amorphous indium gallium zinc oxide with an atomic ratio of In:Ga:Zn = 1:4:1, Ga atom (bonded to 5 O; 3.82 Å from the defect) at an O vacancy holding one H (charge +1; as H on metal; the missing O was bonded to 1 In and 3 Ga; nearest metals Ga at 1.9 Å, Ga at 2.1 Å, Ga at 2.5 Å, In at 2.5 Å and Ga at 3.2 Å) by DFT (r2SCAN) (remark: not checked against measurements; a learned potential made the glass; without the cell's charged background, about 0.2 eV higher per unit of positive charge; with the core hole its sign may differ) → initial-state Ga 1s core-level binding energy shift relative to the Ga average in the defect-free film -0.03 eV, Ga 1s binding energy shift in the initial-state approximation, relative to the same atom without the defect 0.05 eV
amorphous In-Ga-O with In:Ga = 1:2, Ga atom (bonded to 4 O; 3.62 Å from the defect) at an O vacancy (charge +2; the missing O was bonded to 3 Ga; nearest metals Ga at 1.9 Å, Ga at 2.2 Å, Ga at 2.6 Å, In at 2.8 Å and Ga at 3.1 Å) by DFT (r2SCAN) (remark: not checked against measurements; a learned potential made the glass; includes a lasting rearrangement of the glass; without the cell's charged background, about 0.2 eV higher per unit of positive charge; with the core hole its sign may differ) → initial-state Ga 1s core-level binding energy shift relative to the Ga average in the defect-free film -0.08 eV, Ga 1s binding energy shift in the initial-state approximation, relative to the same atom without the defect -0.07 eV
amorphous Ga-Zn-O with Ga:Zn = 1:1, Ga atom (bonded to 4 O; 3.86 Å from the defect) at an O vacancy (charge +2; the missing O was bonded to 1 Ga and 3 Zn; nearest metals Ga at 2.1 Å, Zn at 2.7 Å, Zn at 2.8 Å, Zn at 2.9 Å and Ga at 3.2 Å) by DFT (r2SCAN) (remark: not checked against measurements; a learned potential made the glass; includes a lasting rearrangement of the glass; without the cell's charged background, about 0.2 eV higher per unit of positive charge; with the core hole its sign may differ) → initial-state Ga 1s core-level binding energy shift relative to the Ga average in the defect-free film 0.36 eV, Ga 1s binding energy shift in the initial-state approximation, relative to the same atom without the defect -0.06 eV
amorphous indium gallium zinc oxide with an atomic ratio of In:Ga:Zn = 1:3:6, Ga atom (neighbours O at 1.83, 1.85, 1.88 and 2.00 Å; nearest metal Zn at 3.10 Å; 2.0 Å from the defect) at an O vacancy (charge +2; the missing O was bonded to 1 Ga and 3 Zn; nearest metals Ga at 2.0 Å, Zn at 2.1 Å, Zn at 2.7 Å, Zn at 2.8 Å and Ga at 3.4 Å) by DFT (r2SCAN) (remark: not checked against measurements; a learned potential made the glass; without the cell's charged background, about 0.2 eV higher per unit of positive charge; with the core hole its sign may differ) → initial-state Ga 1s core-level binding energy shift relative to the Ga average in the defect-free film 0.68 eV, Ga 1s binding energy shift in the initial-state approximation, relative to the same atom without the defect 0.59 eV
amorphous indium gallium zinc oxide with an atomic ratio of In:Ga:Zn = 2:3:1, Ga atom (bonded to 4 O; 3.43 Å from the defect) at an O vacancy with one H 2.0 Å away (charge -1; as H on metal; the missing O was bonded to 1 In and 2 Ga; the metals nearest to the vacant site are In at 1.5 Å, Ga at 2.0 Å, Ga at 2.6 Å, Zn at 3.3 Å and Ga at 3.4 Å) by DFT (r2SCAN) (remark: not checked against measurements; a learned potential made the glass; it may ionize in a larger cell; metals trap two of the electrons, and in HSE06 such forms are almost never as stable as charge +1; without the cell's charged background, about 0.2 eV higher per unit of positive charge; with the core hole its sign may differ) → initial-state Ga 1s core-level binding energy shift relative to the Ga average in the defect-free film -0.27 eV, Ga 1s binding energy shift in the initial-state approximation, relative to the same atom without the defect -0.04 eV
amorphous Ga-Zn-O with Ga:Zn = 2:1, Ga atom (neighbours O at 1.84, 1.88 and 1.94 Å; H at 1.60 Å; nearest metal Ga at 2.86 Å; 1.6 Å from the defect) at an O vacancy holding two H (charge 0; as two H on metals; the missing O was bonded to 2 Ga and 1 Zn; nearest metals Ga at 2.0 Å, Zn at 2.0 Å, Ga at 2.3 Å, Ga at 3.2 Å and Ga at 3.2 Å) by DFT (r2SCAN) (remark: not checked against measurements; a learned potential made the glass; with the core hole its sign may differ) → initial-state Ga 1s core-level binding energy shift relative to the Ga average in the defect-free film 0.45 eV, Ga 1s binding energy shift in the initial-state approximation, relative to the same atom without the defect 0.40 eV
amorphous indium gallium zinc oxide with an atomic ratio of In:Ga:Zn = 3:1:1, Ga atom (with a share of the trapped electrons; neighbours O at 1.87, 1.91 and 1.95 Å; nearest metal In at 2.63 Å; 1.64 Å from the defect) at an O vacancy with one H 4.0 Å away (charge -1; as H on metal; the missing O was bonded to 2 In and 2 Zn; the metals nearest to the vacant site are Ga at 1.6 Å, In at 1.6 Å, Zn at 2.1 Å, Ga at 3.2 Å and Zn at 3.4 Å) by DFT (r2SCAN) (remark: not checked against measurements; a learned potential made the glass; it may ionize in a larger cell; metals trap two of the electrons, and in HSE06 such forms are almost never as stable as charge +1; without the cell's charged background, about 0.2 eV higher per unit of positive charge; with the core hole its sign may differ) → initial-state Ga 1s core-level binding energy shift relative to the Ga average in the defect-free film 0.17 eV, Ga 1s binding energy shift in the initial-state approximation, relative to the same atom without the defect 0.05 eV
amorphous indium gallium zinc oxide with an atomic ratio of In:Ga:Zn = 2:1:2, Ga atom (bonded to 4 O; 3.86 Å from the defect) at an O vacancy holding one H (charge +1; as H on metal; the missing O was bonded to 1 In, 1 Ga and 1 Zn; nearest metals Ga at 1.7 Å, In at 2.3 Å, Zn at 2.4 Å, In at 3.3 Å and Zn at 3.3 Å) by DFT (r2SCAN) (remark: not checked against measurements; a learned potential made the glass; without the cell's charged background, about 0.2 eV higher per unit of positive charge; with the core hole its sign may differ) → initial-state Ga 1s core-level binding energy shift relative to the Ga average in the defect-free film -0.11 eV, Ga 1s binding energy shift in the initial-state approximation, relative to the same atom without the defect -0.06 eV
amorphous indium gallium zinc oxide with an atomic ratio of In:Ga:Zn = 3:2:1, Ga atom (bonded to 4 O; 3.55 Å from the defect) at interstitial H (charge +1; as a hydroxyl; nearest metals Ga at 2.3 Å, Zn at 2.5 Å, Ga at 2.7 Å, In at 2.7 Å and Ga at 3.0 Å) by DFT (r2SCAN) (remark: not checked against measurements; a learned potential made the glass; without the cell's charged background, about 0.2 eV higher per unit of positive charge; with the core hole its sign may differ) → initial-state Ga 1s core-level binding energy shift relative to the Ga average in the defect-free film 0.37 eV, Ga 1s binding energy shift in the initial-state approximation, relative to the same atom without the defect -0.02 eV
amorphous In-Ga-O with In:Ga = 1:5, Ga atom (bonded to 4 O; 3.20 Å from the defect) at interstitial H (charge -1; as a hydroxyl; nearest metals Ga at 2.6 Å, Ga at 2.6 Å, Ga at 2.7 Å, Ga at 2.8 Å and Ga at 3.0 Å) by DFT (r2SCAN) (remark: not checked against measurements; a learned potential made the glass; metals trap two of the electrons, and in HSE06 such forms are almost never as stable as charge +1; includes a lasting rearrangement of the glass; without the cell's charged background, about 0.2 eV higher per unit of positive charge; with the core hole its sign may differ) → initial-state Ga 1s core-level binding energy shift relative to the Ga average in the defect-free film -0.09 eV, Ga 1s binding energy shift in the initial-state approximation, relative to the same atom without the defect 0.15 eV
glassy Ga2O3, Ga atom (bonded to 4 O; 2.70 Å from the defect) at interstitial H (charge -1; as a hydroxyl; nearest metals Ga at 2.5 Å, Ga at 2.5 Å, Ga at 2.7 Å, Ga at 3.2 Å and Ga at 3.2 Å) by DFT (r2SCAN) (remark: not checked against measurements; a learned potential made the glass; metals trap two of the electrons; without the cell's charged background, about 0.2 eV higher per unit of positive charge; with the core hole its sign may differ) → initial-state Ga 1s core-level binding energy shift relative to the Ga average in the defect-free film -0.40 eV, Ga 1s binding energy shift in the initial-state approximation, relative to the same atom without the defect -0.26 eV
amorphous Ga-Zn-O with Ga:Zn = 1:2, Ga atom (bonded to 4 O; 3.26 Å from the defect) at interstitial H (charge -1; as H on metal; nearest metals Zn at 1.6 Å, Zn at 1.7 Å, Zn at 2.9 Å, Zn at 3.1 Å and Ga at 3.2 Å) by DFT (r2SCAN) (remark: not checked against measurements; a learned potential made the glass; usually not the lowest form at this charge; without the cell's charged background, about 0.2 eV higher per unit of positive charge; with the core hole its sign may differ) → initial-state Ga 1s core-level binding energy shift relative to the Ga average in the defect-free film 0.31 eV, Ga 1s binding energy shift in the initial-state approximation, relative to the same atom without the defect 0.10 eV
amorphous In-Ga-O with In:Ga = 2:1, Ga atom (with a share of the trapped electrons; neighbours O at 1.87, 1.92 and 1.92 Å; nearest metal In at 2.72 Å; 1.68 Å from the defect) at an O vacancy (charge 0; the missing O was bonded to 2 In and 1 Ga; nearest metals Ga at 1.7 Å, In at 1.9 Å, In at 2.4 Å, In at 3.0 Å and Ga at 3.1 Å) by DFT (r2SCAN) (remark: not checked against measurements; a learned potential made the glass; with the core hole its sign may differ) → initial-state Ga 1s core-level binding energy shift relative to the Ga average in the defect-free film 0.14 eV, Ga 1s binding energy shift in the initial-state approximation, relative to the same atom without the defect 0.10 eV
amorphous Ga-Zn-O with Ga:Zn = 5:1, Ga atom (bonded to 5 O; to 4 O without the defect; 3.10 Å from the defect) at an O vacancy with one H 2.9 Å away (charge -1; as H on metal; the missing O was bonded to 3 Ga; the metals nearest to the vacant site are Ga at 1.6 Å, Ga at 1.6 Å, Ga at 2.1 Å, Ga at 3.4 Å and Ga at 3.4 Å) by DFT (r2SCAN) (remark: not checked against measurements; a learned potential made the glass; metals trap two of the electrons; without the cell's charged background, about 0.2 eV higher per unit of positive charge; with the core hole its sign may differ) → initial-state Ga 1s core-level binding energy shift relative to the Ga average in the defect-free film -0.31 eV, Ga 1s binding energy shift in the initial-state approximation, relative to the same atom without the defect -0.03 eV
amorphous InGaZnO4, Ga atom (bonded to 5 O; 3.47 Å from the defect) at interstitial H (charge -1; as H on metal; nearest metals Zn at 1.6 Å, In at 1.9 Å, Zn at 2.5 Å, Ga at 3.5 Å and Ga at 3.5 Å) by DFT (r2SCAN) (remark: not checked against measurements; a learned potential made the glass; usually not the lowest form at this charge; without the cell's charged background, about 0.2 eV higher per unit of positive charge; with the core hole its sign may differ) → initial-state Ga 1s core-level binding energy shift relative to the Ga average in the defect-free film -0.31 eV, Ga 1s binding energy shift in the initial-state approximation, relative to the same atom without the defect -0.43 eV
amorphous In-Ga-O with In:Ga = 1:1, Ga atom (with a share of the trapped electrons; neighbours O at 1.84, 1.94, 2.06 and 2.21 Å; nearest metal In at 2.69 Å; 1.7 Å from the defect) at an O vacancy holding one H (charge -1; as H on metal; the missing O was bonded to 3 In and 1 Ga; nearest metals Ga at 1.7 Å, In at 2.0 Å, In at 2.4 Å, In at 2.7 Å and In at 2.9 Å) by DFT (r2SCAN) (remark: not checked against measurements; a learned potential made the glass; the structure isn't a minimum in HSE06; it may ionize in a larger cell; metals trap two of the electrons, and in HSE06 such forms are almost never as stable as charge +1; without the cell's charged background, about 0.2 eV higher per unit of positive charge; with the core hole its sign may differ) → initial-state Ga 1s core-level binding energy shift relative to the Ga average in the defect-free film -0.26 eV, Ga 1s binding energy shift in the initial-state approximation, relative to the same atom without the defect -0.06 eV